DFT results

With r²SCAN+rVV10, we obtain for Mn diffusion along the coincidence interface of Cu(111) with two sheets of graphene (matched at 12:13 surface cells, rotated by 16.1°, graphene strained by -1.5% and -1.5%) (remark: the same calculation in r2SCAN missed its lab check; an idealized interface) a migration barrier of the pair of substitutional Mn and a vacancy on Cu sites (along [-101]) of 0.73 eV, a migration barrier of the pair of substitutional Mn and a vacancy on Cu sites (along [1-21]) of 0.73 eV, a migration barrier of the Mn interstitial or interstitialcy (along [-101]) of 0.34 eV and a migration barrier of the Mn interstitial or interstitialcy (along [1-21]) of 0.34 eV.
Calculations on diffusion of manganese atoms along the Σ9 coincidence-site-lattice symmetric tilt boundary (114)[1-10] in fcc copper with DFT (PBEsol) (remark: the same calculation in r2SCAN missed its lab check) yield a migration barrier of the pair of substitutional Mn and a vacancy on Cu sites (along [1-10]) of 0.81 eV and a migration barrier of the pair of substitutional Mn and a vacancy on Cu sites (along [22-1]) of 0.95 eV.